Computed values

1. Zn3WN4 [Pmn21], Ta substituting for W, 1 in 4: r²SCAN lattice parameter along the a axis 6.523 angstrom, cell parameter along the b axis 5.645 angstrom, lattice parameter c 5.315 angstrom, average bond length at the dopant site (4 nearest neighbors) 1.942 angstrom, relative variation of the volume per atom 0.461 %
2. rhombohedral Sb [No. 166], Mg_Sb center, sublattice concentration 1/32: PBEsol electronic density of states near the Fermi level (within about 0.4 eV) 0.302 states/eV per atom